Computed values

r2SCAN run on Y2Pt3Ge (R-3m) finished: n(Ge 4p) per atom summed over filled states = 2.9, germanium 4p band centre (filled states only, Fermi level at zero) = -4.25 eV